clean W(110), reaction WF5* → WF4* + F* (further dissociation; following WF6 → WF5* + F*; the grafted W is bonded to four W of the surface), in-plane supercell area 1.13 nm²; r²SCAN+rVV10; QTAIM (Bader) charge of the reacting W atom at the transition state 1.91 e; QTAIM (Bader) charge of the reacting F atom at the transition state -0.70 e
N on O's site in amorphous In-Ga-Zn oxide (In:Ga:Zn = 2:1:3), at an O site originally bonded to In at 2.19 Å, In at 2.22 Å, In at 2.23 Å, In at 2.25 Å; HISS (remark: a learned potential made the glass; not checked against measurements, and a related check on crystals missed; one site in one model); transition level (1+/1-) below Ec 1.16 eV; transition level (1+/1-) above Ev 2.15 eV
SiH2(NHtBu)2 adsorbed on a free sheet of graphene, molecular adsorption, coverage 0.77 nm⁻²; rev-vdW-DF2//r²SCAN+rVV10 (remark: not checked against measurements); ΔE_ads (negative means binding) -0.65 eV
NiSi2, densely packed step exposing a triangular microfacet (step B) on the (111) facet, fluorite structure, unreconstructed, terrace ending in a whole Si-Ni-Si layer, one layer high, from the vicinal (553) surface with terraces 14.3 Å wide, third lowest-energy edge termination in PBEsol at midway chemical potentials, whose least coordinated atom is Si with 4 neighbours, with 1 more Si atom per period than the crystal and its terraces would have, mean over the Si atoms with 6 neighbours within 2.80 Å; DFT-PBEsol; outward relaxation perpendicular to the vicinal surface relative to the bulk-terminated position -0.15 Å; mean bond strain with respect to the bulk crystal -2.1 %
amorphous In2O3 (a-In2O3), O atom (bonded to 3 In; 3.08 Å from the defect) at an O vacancy holding one H (charge -1; as H on metal; the missing O was bonded to 3 In; nearest metals In at 1.4 Å, In at 1.9 Å, In at 2.3 Å, In at 3.1 Å and In at 3.8 Å); HSE06 on r²SCAN geometries (remark: such values missed their lab check; a learned potential made the glass; metals trap two of the electrons, and in HSE06 such forms are almost never as stable as charge +1); C_Q(¹⁷O) 4.06 MHz
oxidative addition reaction RhH(CO)3 + H2 → RhH3(CO)3 in the gas phase; PW6B95-D3(BJ)//ωB97X-D3(BJ) (remark: the same calculation in ωB97M-V missed its lab check on activation energies; a lower saddle may exist); H(TS) − ΣH(isolated starting reactants) at 298 K for step 1 of 2 on the singlet path 0.7 kJ mol⁻¹
monolayer MoS2 + 1.4 H/nm² adsorbed, 1.40 nm² slab cell; r²SCAN+rVV10; valence band maximum of the slab relative to vacuum -4.84 eV; lowest empty electronic level of the slab, measured from vacuum -4.15 eV
amorphous In-Zn oxide (In:Zn = 5:1), Zn atom (neighbours O at 1.94, 1.96 and 1.96 Å; nearest metal In at 2.77 Å; 2.12 Å from the defect) at an O vacancy (charge +1; the missing O was bonded to 2 In and 1 Zn; nearest metals In at 1.6 Å, Zn at 2.1 Å, In at 2.5 Å, In at 2.6 Å and Zn at 2.7 Å); DFT (r2SCAN) (remark: not checked against measurements; a learned potential made the glass; it may ionize in a larger cell; the isotropic part lacks core polarization; this form is never the stable one in HSE06); isotropic ⁶⁷Zn hyperfine coupling constant 76.1 MHz; zinc-67 principal hyperfine parameter A of smallest magnitude 68.5 MHz; ⁶⁷Zn hyperfine coupling Ayy (intermediate-magnitude principal value) 71.0 MHz; zinc-67 principal hyperfine parameter A of largest magnitude 88.8 MHz